First-principles data

According to DFT-r2SCAN, the (0001) surface of Rh2Bi3 (space group P63/mmc) has a work function of 4.2 eV.
According to r2SCAN+rVV10, the (112) surface of Zr5N2 (space group C2/c) has a work function of 3.9 eV.
At the DFT-r2SCAN level, a (221) slab of Zr8C3N2 (space group C2/m) shows a work function of 3.4 eV.
According to DFT-r2SCAN, a (001) slab of Rh3Ti2Mg (space group P4/mmm) (another cut of the same face) has a work function of 3.4 eV.
At the DFT-r2SCAN level, a (112) slab of MoCeN2 (space group Pnma) shows a work function of 3.2 eV.
According to DFT-r2SCAN, a (103) slab of CuPdSc2 (space group P4/mmm) has a work function of 3.6 eV.
At the DFT-PBEsol level, a (10-10) slab of In3CuZr5 (space group P-62m) shows a work function of 4.5 eV.
According to DFT-r2SCAN, a (111) slab of B2 CdCa has a work function of 2.9 eV.